Simulation summary

- MgAg2TeSe4 in P2/m: PBEsol DOS within ~0.4 eV of EF 0.334 states/eV per atom, E − E(Imma order, 46% unlike pairs) -0.266 meV atom⁻¹
- rhombohedral KLiTlBi in R3m, #160: PBEsol bulk modulus B0 17 GPa
- trigonal HfZrNi2Au2Al2 in P3m1, #156: r²SCAN reflectivity at 589 nm 45.43 %, RI at 589 nm 3.587, Im(ñ) at 589 nm 2.291, RI at 193 nm 1.657, Im(ñ) at 193 nm 2.066
- rhombohedral Pd3Te8 in R-3, #148: r²SCAN volume per atom 25.6 Å³ per atom
- monoclinic AlIn3S4 in C2/m, #12, Cm configuration, 50% heteroatomic pairs: PBEsol me* 0.32 m_e
- rhombohedral Nb3Sb2 in R-3m, #166, pressurized to 4 GPa: r²SCAN volume per atom 20.8 Å³ per atom
- SrSnS2 in Amm2: HSE06 (remark: doubtful: it includes the strain energy of another functional's geometry) ΔHf -1.34 eV per atom
- cubic BaAsO3 in Fm-3m, #225: HSE06 computed energy band gap 1.35 eV